DFT results

diamond cubic Si [Fd-3m], Se on Si's site next to interstitial Ni, charge +1, spin 1/2, about Cs symmetry, nucleus: Si with 4 Si at 2.35 to 2.36 Å, 7.89 Å from the atom with the most spin, mean of 2 alike
functional: HSE06
remark: probably depends on the cell's size
spin density integrated over the atom's Voronoi cell: 0.011 electrons
Ns↑ − Ns↓ in the atom's PAW sphere: 0.001 electrons
local p-channel spin population (PAW-sphere projection): 0.002 electrons

bare (10-10) β-Si3N4, C atom (bonded to 2 C and N) of intact adsorbed aniline, coverage = 0.76/nm2
functional: r2SCAN+rVV10
remark: at best metastable, as a reacted form is lower; a bond of the surface opens
shortest C–C bond: 1.38 angstrom
largest bond length d(C–C): 1.40 angstrom
r(C-N): 1.46 angstrom
vertical distance above the highest heavy atom of the adsorbate-free surface: 2.5 angstrom

nickel [Fm-3m], isolated [100] nanowire with a diameter of 1 nm, made, periodic cell containing 26 atoms
functional: r2SCAN on rescaled PBEsol geometries
remark: a lower magnetic state may have been missed
Fermi-level DOS per atom: 0.933 states/(eV atom)

diffusion of the interstitial H along the coincidence interface of RuAl(110) with Si-terminated 3C-SiC(111), matched at 13:20 surface cells, rotated by 16.1°, SiC strained by 0.8% and -1.3%
functional: PBEsol
remark: the same calculation in r2SCAN missed its lab check; an idealized interface
barrier height for diffusive migration along [001]: 0.91 eV
barrier height for diffusive migration along [1-10]: 0.91 eV
lowest-direction migration energy relative to bulk: 0.73 eV
migration barrier in the easiest direction minus the bulk's, plus the segregation energy: 0.01 eV